{"formula": "elementary step CH3CH2I* ⟶ CH3CHI* + H* on a Ru(0001) surface precovered with hexafluoroacetylacetonate at 1.3 nm⁻²", "case": "1.59 nm² cell, hfac: hexafluoroacetylacetonate", "xc": "harmonic transition-state theory on r2SCAN+rVV10//rev-vdW-DF2", "remark": "the same calculation in rev-vdW-DF2 missed its lab check on clean surfaces' barriers; any barrier to entering the layer is left out; only an estimate, as no saddle converged; further bonds break past the saddle", "log10 of the reaction probability per collision from the gas (300 °C, if the layer doesn't block it)": 0.0}
{"formula": "hydroxylated monoclinic HfO2(001), with 7.6 bridging OH per nm², after adding 7.6 HF per nm²", "case": "one impact of a neutral 25 eV Ar atom, incident at 90° to the surface plane, undeflected path 1.80 Å from H and 0.96 Å from F, respectively 0.1 Å above and 0.9 Å below the highest host atom, depth positive below that atom, target temperature 0 K", "xc": "r2SCAN molecular dynamics", "remark": "one trajectory, not a mean", "depth of the projectile (at 39.6 fs) [Å]": 0.66, "depth of the projectile (at 59.1 fs) [Å]": 1.15, "depth of the projectile (at 130.5 fs) [Å]": 0.46, "depth of the projectile (at 189.2 fs) [Å]": -0.75, "depth of the projectile (at 214.9 fs) [Å]": -1.35, "depth of the projectile (at 263.4 fs) [Å]": -2.56}
{"formula": "amorphous Ga-Zn mixed oxide with a molar Ga-to-Zn ratio of 1:1", "case": "Ga atom (bonded to 4 O at 1.81 to 1.91 Å), pristine structure from quench run 5", "xc": "r²SCAN", "remark": "such values missed their lab check; a learned potential made the glass", "quadrupole coupling C_Q of ⁷¹Ga [MHz]": -17.3, "field-gradient asymmetry η": 0.84}
{"formula": "the reaction CHCNH* → CHCN* + H* on Al/Cu-terminated η2-CuAl(001) (axes b < c < a)", "xc": "optB88-vdW//rev-vdW-DF2", "remark": "not checked against measurements", "reaction energy (each species adsorbed separately) [eV]": -0.50}
{"formula": "corundum (alumina)", "case": "Y_Al–V_O center, charge +1, spin 1/2, about C1 symmetry, nucleus: Al with 5 O at 1.82 to 1.95 Å, with the most spin", "xc": "HSE06", "remark": "the isotropic part lacks core polarization", "principal ²⁷Al hyperfine value (smallest in size) [MHz]": 162, "principal ²⁷Al hyperfine value (middle in size) [MHz]": 162, "principal ²⁷Al hyperfine value (largest in size) [MHz]": 211}
{"formula": "α-cristobalite SiO2(101) surface with 4.9 single silanol groups per nm²", "case": "band of the antisymmetric C-H stretch of CH3 bonded to N (the lower in wavenumber of 2 such; 2 modes per cell) at the reacting site before the step O-Hf(C5H5)(NMe2)(OH)* + H2O → O-Hf(C5H5)(OH)2* + HNMe2 (earlier: HfCp(NMe2)3 binds at O-H and loses NMe2 as HNMe2, then H2O replaces the grafted group's NMe2 with OH, releasing HNMe2), slab model with a cell area of 1.6 nm²", "xc": "PBEsol", "remark": "such values missed their lab check in r2SCAN+rVV10", "harmonic wavenumber (intensity-weighted mean) [cm-1]": 2918}
{"formula": "MoH2Cp2 adsorbed on Mo(110) precovered with 1.1 (Cp) per nm²", "case": "periodic surface cell of 1.75 square nanometres", "xc": "rev-vdW-DF2", "remark": "this method missed its lab check on clean surfaces; an adsorbate's ring lies on the surface, and has nearly left its metal; it may split as it lands; an adsorbed state may be short-lived", "change in adsorption energy from the clean surface (positive if weaker) [eV]": 0.31}
{"formula": "hafnium carbide", "sg": "Fm-3m, No. 225", "case": "solute Au atoms, Δμi ≤ 0 and vacancy E_f ≥ 0 as the only bounds on the rich limits, no limits from other compounds", "xc": "RPBE on r2SCAN geometries", "remark": "not checked against measurements", "equilibrium activation energy of diffusion as an interstitial, from its most stable site (Hf-rich) [eV]": 7.49, "equilibrium activation energy of diffusion as an interstitial, from its most stable site (C-rich) [eV]": 6.37}
{"formula": "silicon–bromine bond scission in SiH3-Br on reaction with HF2⁻ under aqueous conditions", "case": "associative pathway, 3 additional explicit waters, etchant concentration 1 mol/L", "xc": "ωB97M-V/SMD//B3LYP-D4", "remark": "this method missed its lab check; no saddle was found, so a constrained structure stands in for it", "electronic energy of the second transition state relative to the separated reactants (Si-Br breaks) [kJ/mol]": -81.7}
{"formula": "zincite (zinc oxide)", "case": "Li_Zn–Mg_Zn center, charge 0, spin 1/2, about Cs symmetry, nucleus: Zn with 4 O at 1.94 to 2.01 Å, 2.01 Å from the atom with the most spin, mean of 2 alike", "xc": "PBEsol on HSE06 geometries", "remark": "another electronic state than HSE06's", "quadrupole coupling eQVzz/h of ⁶⁷Zn [MHz]": 10.5, "net spin on the atom (in its Voronoi cell) [electrons]": 0.013}
{"formula": "HfZrO4", "sg": "Pc", "case": "C on O's site, polar orthorhombic phase, Hf and Zr in alternate (001) planes, charge +3, at a 4-fold site of O, C1 symmetry, local vibrational mode: the highest of 2", "xc": "PBEsol at r2SCAN's lattice", "remark": "its lab check passed, but had no case like this", "harmonic wavenumber [cm-1]": 1042}
{"formula": "amorphous Ga-Zn mixed oxide with a molar Ga-to-Zn ratio of 5:1", "case": "Ga atom (with a share of the trapped electrons; neighbours O at 1.86, 1.89 and 1.91 Å; nearest metal Ga at 2.40 Å; 1.43 Å from the defect) at an O vacancy with one H 2.2 Å away (charge -1; as H on metal; the missing O was bonded to 2 Ga and 1 Zn; the metals nearest to the vacant site are Ga at 1.4 Å, Ga at 1.6 Å, Zn at 2.4 Å, Ga at 2.7 Å and Zn at 3.1 Å)", "xc": "HSE06 on r2SCAN geometries", "remark": "such values missed their lab check; a learned potential made the glass; metals trap two of the electrons; the sign means little, as η is near 1", "quadrupole coupling C_Q of ⁷¹Ga [MHz]": -16.1, "field-gradient asymmetry η": 0.94}